Compound; Symmetry; Case; Theory; ΔH_f [eV atom⁻¹]; lab value
Sn2(AsO4)(PO4)(OH)2·2H2O; P1; -; r2SCAN meta-GGA; -1.5; -
ZnBeSiO4; I-4; -; r2SCAN meta-GGA; -2.6; -
HgBe3Te4; I-42m; -; r2SCAN meta-GGA; -0.4; -
orthorhombic BaCl2; Pnma; -; r2SCAN meta-GGA; -2.9; formation enthalpy -2.971 eV/atom (298.15 K)
Ca4Sm6Pt6H; P-31m; spin polarization neglected; r2SCAN meta-GGA; -1.0; -
ScSiTe; P-3m1; -; r2SCAN meta-GGA; -0.8; -
TiVCo2SnBi; P-4m2; -; r2SCAN meta-GGA; -0.2; -
beta-SrHfS3; -; -; r2SCAN meta-GGA; -2.1; -